| Crystal | System | Functional | Remark | Desorption energy [eV] |
|---|---|---|---|---|
| otherwise clean InAs(001)-β2(2×4) | reaction C2H5* → C2H5(g) (desorption of a radical) at a surface In atom at the trench's edge, a neighbouring As bears nothing, 2.96 nm² cell | r2SCAN+rVV10 | not checked against measurements | 1.09 |